Calculations on the (101) MgZrN2 surface in I4_1/amd (film 12.0 angstroms in thickness) with HISS yield a calculated band gap of 2.82 eV.

With LDA, we obtain for Mn2ZrCSi in Cmcm a density of states within about 0.4 eV of the Fermi level of 0.672 states/eV per atom, a spin polarisation near the Fermi level of -4.36 % and a largest spin moment on one atom of 1.120 μB.

Calculations on the neutral strontium vacancy (16-fold site) in SrPd2Ga in R-3m (supercell of 48 atoms) with HISS yield a density of states within about 0.4 eV of the Fermi level of 0.334 states/eV per atom.

Calculations on the neutral zinc vacancy (next to 2 Se and 2 Te) in Cd4Zn2Se5Te in Cm (relative to the pure elements, supercell of 36 atoms) with GGA-PBEsol yield a defect formation energy of 2.79 eV.

Calculations on Sb substituting for Si in CaCu6Si2 in P4/mmm (1 in 8) with GGA-PBEsol yield a density of states within about 0.4 eV of the Fermi level of 0.292 states/eV per atom.

Calculations on Zn substituting for Bi in Ba2BiSbO6 in R-3 (1 in 4) with r²SCAN+D3(BJ)-ATM (remark: doubtful) yield a net spin moment of the cell of 0.407 μB and a largest spin moment on one atom of 0.025 μB.

With vdW-DF2, we obtain for CdIn2GeN4 in I-42m a volume of 15.8 Å³/atom.

With SCAN+rVV10, we obtain for Cd2AlIn3O8 in R-3m (remark: doubtful) a hole mass (harmonic mean over directions) of 1.475 m_e.